DFT results

1. single Ta atom adsorbed on Re(0001): transition-state theory on r2SCAN+rVV10 (remark: this method missed its lab check on barriers; the prefactor is assumed, and may be tenfold off) rate per path of hopping in the easiest direction (25 °C) 6.6e+08 s⁻¹, rate per path of hopping in the easiest direction (100 °C) 5.2e+09 s⁻¹, rate per path of hopping in the easiest direction (250 °C) 5.9e+10 s⁻¹, rate per path of hopping in the easiest direction (400 °C) 2.4e+11 s⁻¹
2. one Ti adatom on the W(110) surface biaxially compressed by 1.5%: transition-state theory on r2SCAN+rVV10 (remark: not checked against measurements) rate per path of hopping in the easiest direction (25 °C) 33000 s⁻¹, rate per path of hopping in the easiest direction (100 °C) 1.3e+06 s⁻¹, rate per path of hopping in the easiest direction (250 °C) 8.8e+07 s⁻¹, rate per path of hopping in the easiest direction (400 °C) 9.1e+08 s⁻¹
3. single Cr atom adsorbed on Cu(110): transition-state theory on PBEsol with r2SCAN+rVV10's prefactor (remark: the same calculation in r2SCAN+rVV10 missed its lab check on barriers) rate per path of hopping in the easiest direction (25 °C) 1.6e+09 s⁻¹, rate per path of hopping in the easiest direction (100 °C) 6.7e+09 s⁻¹, rate per path of hopping in the easiest direction (250 °C) 3.4e+10 s⁻¹, rate per path of hopping in the easiest direction (400 °C) 8.5e+10 s⁻¹
4. single Sb adatom on clean NiAl(110): transition-state theory on rev-vdW-DF2 with r2SCAN+rVV10's prefactor (remark: the same calculation in r2SCAN+rVV10 missed its lab check on barriers) rate per path of hopping in the easiest direction (25 °C) 17000 s⁻¹, rate per path of hopping in the easiest direction (100 °C) 740000 s⁻¹, rate per path of hopping in the easiest direction (250 °C) 5.6e+07 s⁻¹, rate per path of hopping in the easiest direction (400 °C) 6.2e+08 s⁻¹
5. isolated Mo atom adsorbed on the basal plane of single-layer 1T-ZrS₂: transition-state theory on r2SCAN+rVV10 (remark: this method missed its lab check on barriers; assumes that the spin changes freely along the path) rate per path of hopping in the easiest direction (25 °C) 2.3e-13 s⁻¹, rate per path of hopping in the easiest direction (100 °C) 2.9e-08 s⁻¹, rate per path of hopping in the easiest direction (250 °C) 0.020 s⁻¹, rate per path of hopping in the easiest direction (400 °C) 33 s⁻¹
6. single Mg atom adsorbed on Ag(100): transition-state theory on PBEsol with r2SCAN+rVV10's prefactor (remark: the same calculation in r2SCAN+rVV10 missed its lab check on barriers) rate per path of hopping in the easiest direction (25 °C) 1.2e+06 s⁻¹, rate per path of hopping in the easiest direction (100 °C) 2.6e+07 s⁻¹, rate per path of hopping in the easiest direction (250 °C) 8.6e+08 s⁻¹, rate per path of hopping in the easiest direction (400 °C) 5.9e+09 s⁻¹
7. single Mg atom adsorbed on Pt(111): transition-state theory on r2SCAN+rVV10 (remark: this method missed its lab check on barriers; the program warned about an electronic state; only a scale, as the barrier is under 3 kT) rate per path of hopping in the easiest direction (400 °C) 2.9e+11 s⁻¹
8. single Mo adatom on Al(111) with Pb in a quarter of its top layer: transition-state theory on PBEsol (remark: not checked against measurements; the adatom is metastable, as it's lower once it enters or rearranges the surface; functionals disagree on its spin; the added element's arrangement is assumed; the prefactor is assumed, and may be tenfold off) rate per path of hopping in the easiest direction (25 °C) 1.6 s⁻¹, rate per path of hopping in the easiest direction (100 °C) 700 s⁻¹, rate per path of hopping in the easiest direction (250 °C) 740000 s⁻¹, rate per path of hopping in the easiest direction (400 °C) 3.8e+07 s⁻¹